Computed values

Calculations on a gallium-for-indium substitution in bixbyite In₂O₃ (space group Ia3̄) (on In bonded to 6 O at 2.18 Å on average, magnetization 1 μB per cell at charge +1 and 0 μB per cell at charge 0) with DD-r2SCAN (remark: such values missed their lab check) yield an effective phonon energy (charge +1, along the +1/0 configuration coordinate) of 27 meV, a relaxation energy (charge 0, from the geometry of charge +1) of 1.36 eV, a Huang Rhys factor (charge 0, from the geometry of charge +1) of 37, an effective phonon energy (charge 0, along the +1/0 configuration coordinate) of 33 meV and an emission width at 0 K (electron capture at charge +1) of 0.53 eV.